{"formula": "(10-10) MnCoGe surface", "sg": "P63/mmc", "case": "film thickness 13.9 Å", "xc": "GGA-PBEsol", "DOS near E_F (about ±0.2 eV) [states/eV per atom]": 0.805, "spin polarization around the Fermi energy [%]": -17.46, "maximum atom-resolved spin moment [μB]": 2.677}
{"formula": "(010) GaAlAsSb surface", "sg": "Cm", "case": "film thickness 10.6 Å", "xc": "r²SCAN+D3(BJ)", "remark": "doubtful", "DOS near E_F (about ±0.2 eV) [states/eV per atom]": 0.335}
{"formula": "(001) PtSbAs surface", "sg": "P21/c", "case": "film thickness 12.5 Å", "xc": "r²SCAN+SOC", "DOS near E_F (about ±0.2 eV) [states/eV per atom]": 0.228}
{"formula": "(110) YPd2Ga surface", "sg": "Pnma", "case": "film thickness 7.6 Å", "xc": "r2SCAN meta-GGA", "DOS near E_F (about ±0.2 eV) [states/eV per atom]": 0.483}
{"formula": "NpIr2Si2", "sg": "P4/nmm", "xc": "PBEsol+SOC", "remark": "not the ground state", "DOS near E_F (about ±0.2 eV) [states/eV per atom]": 1.537, "maximum atom-resolved spin moment [μB]": 2.865, "maximum on-site orbital magnetic moment (absolute value) [μB]": 3.197}
{"formula": "D019 Fe3Ge", "sg": "P63/mmc", "case": "(10-11) surface, 12.0 Å film", "xc": "WC", "DOS near E_F (about ±0.2 eV) [states/eV per atom]": 0.900, "spin polarization around the Fermi energy [%]": -14.79, "maximum atom-resolved spin moment [μB]": 2.358}
{"formula": "Hf2GaC", "sg": "P63/mmc", "case": "(11-20) surface, 8.1 Å film", "xc": "GGA-PBEsol", "DOS near E_F (about ±0.2 eV) [states/eV per atom]": 0.711}
{"formula": "(100) In3B2PAs4 surface", "sg": "Imm2", "case": "film thickness 7.6 Å", "xc": "r2SCAN meta-GGA", "DOS near E_F (about ±0.2 eV) [states/eV per atom]": 0.099}
{"formula": "Cu7Zn2", "case": "slab model of the (10-10) surface, approximately 12 Å thick, with Ag on the outermost Cu sites", "xc": "HSE06 hybrid DFT", "DOS near E_F (about ±0.2 eV) [states/eV per atom]": 0.227}
{"formula": "(001) ZrInSn surface", "sg": "Cmcm", "case": "film thickness 4.2 Å", "xc": "GGA-PBEsol", "remark": "doubtful", "DOS near E_F (about ±0.2 eV) [states/eV per atom]": 0.524}
{"formula": "(100) LaAg2Al2 surface", "sg": "P4/nmm", "case": "film thickness 11.0 Å", "xc": "HSEsol", "DOS near E_F (about ±0.2 eV) [states/eV per atom]": 0.561}
{"formula": "TiRh2", "case": "(010) film, about 8 Å thick", "xc": "vdW-DF3-opt2", "DOS near E_F (about ±0.2 eV) [states/eV per atom]": 0.813}
{"formula": "(100) RuCo2Ni3Al6 surface", "sg": "P2/m", "case": "film thickness 6.0 Å", "xc": "HSE06 hybrid DFT", "DOS near E_F (about ±0.2 eV) [states/eV per atom]": 0.205, "spin polarization around the Fermi energy [%]": 23.75, "maximum atom-resolved spin moment [μB]": 1.728}
{"formula": "(110) HfTaMn2 surface", "sg": "P4/mmm", "case": "film thickness 6.5 Å", "xc": "HSE06 hybrid DFT", "DOS near E_F (about ±0.2 eV) [states/eV per atom]": 0.558, "spin polarization around the Fermi energy [%]": -38.33, "maximum atom-resolved spin moment [μB]": 3.403}
{"formula": "(100) TiNb2As surface", "sg": "I-4", "case": "film thickness 10.2 Å", "xc": "optB88-vdW", "DOS near E_F (about ±0.2 eV) [states/eV per atom]": 0.915}
{"formula": "Pt2Pd5", "sg": "C2/m", "case": "(001) surface, 6.1 Å film", "xc": "HSE12s", "DOS near E_F (about ±0.2 eV) [states/eV per atom]": 0.930}
{"formula": "silver trifluoride (AgF3)", "sg": "Pnma", "case": "(001) facet, film thickness 8.4 Å", "xc": "r2SCAN meta-GGA", "DOS near E_F (about ±0.2 eV) [states/eV per atom]": 0.278}
{"formula": "Ti5Si", "sg": "Cmmm", "xc": "HSE06 hybrid DFT", "DOS near E_F (about ±0.2 eV) [states/eV per atom]": 0.553}
{"formula": "Ni4ZnAl3", "sg": "P4/mmm", "case": "(110) surface, 8.1 Å film", "xc": "GGA-PBEsol", "DOS near E_F (about ±0.2 eV) [states/eV per atom]": 0.541}
{"formula": "(100) HfZr2N surface", "sg": "Cmc21", "case": "film thickness 8.0 Å", "xc": "vdW-DF3-opt1", "DOS near E_F (about ±0.2 eV) [states/eV per atom]": 0.930}
{"formula": "La2AuGe", "sg": "Fm-3m", "xc": "optPBE-vdW", "DOS near E_F (about ±0.2 eV) [states/eV per atom]": 1.266, "average v_F [10⁵ m/s]": 2.212}
{"formula": "(110) Hf2TaIr surface", "sg": "P4/mmm", "case": "film thickness 6.9 Å", "xc": "HSE06 hybrid DFT", "remark": "doubtful", "DOS near E_F (about ±0.2 eV) [states/eV per atom]": 0.939}
{"formula": "UCuGa", "sg": "P63/mmc", "case": "(11-20) surface, 6.9 Å film", "xc": "r2SCAN meta-GGA", "DOS near E_F (about ±0.2 eV) [states/eV per atom]": 0.960, "spin polarization around the Fermi energy [%]": 32.46, "maximum atom-resolved spin moment [μB]": 2.574}
{"formula": "WRu3CoSi5", "sg": "P4mm", "xc": "HSE06 hybrid DFT", "DOS near E_F (about ±0.2 eV) [states/eV per atom]": 0.383}